monoclinic YPdF7 in P21/c was studied in HSE06, where its calculated Eg (direct) equals 4.12 eV and its calculated energy gap including spin-orbit interaction equals 4.09 eV. trigonal Y2PoS2 in P-3m1 was studied in HSE06, where its calculated Eg (direct) equals 2.77 eV, its calculated energy gap including spin-orbit interaction equals 1.43 eV and its calculated min. direct gap (incl. SOC) equals 2.05 eV. monoclinic Na3TbMo2O6 in C2/m was studied in HSE06 (remark: 4f levels left out), where its calculated Eg (direct) equals 3.67 eV. monoclinic Ca2HfSnO6 in P21/c was studied in HSE06, where its calculated Eg (direct) equals 6.20 eV, its calculated energy gap including spin-orbit interaction equals 6.10 eV and its calculated min. direct gap (incl. SOC) equals 6.19 eV.